{"compound": "TiMo3V2N6", "space_group": "P3m1, trigonal", "method": "r2SCAN", "average volume per atom [Å³/atom]": 9.5}
{"compound": "CrCo2", "space_group": "Pnma, orthorhombic", "method": "MACE-MPA-0 (machine-learned potential)", "average volume per atom [Å³/atom]": 10.7}
{"compound": "Pt2Pd3Si4", "space_group": "P3m1", "system": "at 5 GPa", "method": "BEEF-vdW", "average volume per atom [Å³/atom]": 15.9}
{"compound": "Cd4SeSPo2", "space_group": "Aem2, orthorhombic", "method": "PET-MAD-S 1.6 (machine-learned potential)", "average volume per atom [Å³/atom]": 32.1}
{"compound": "ZnGa2SeTe3", "space_group": "P1", "system": "P1 order with 42% unlike pairs", "method": "PBEsol", "average volume per atom [Å³/atom]": 28.1}
{"compound": "InAlB2P4", "space_group": "P3m1, trigonal", "system": "(0001) in-plane biaxial strain of -3%", "method": "PET-MAD-S 1.6 (machine-learned potential)", "average volume per atom [Å³/atom]": 16.2}
{"compound": "CuCNSe", "space_group": "P63mc", "method": "r2SCAN", "average volume per atom [Å³/atom]": 19.5}
{"compound": "C4Br2F6Te", "space_group": "C2/c, monoclinic", "system": "under 1.5 GPa", "method": "PET-MAD-S 1.6+D3(BJ) (machine-learned potential)", "average volume per atom [Å³/atom]": 16.4}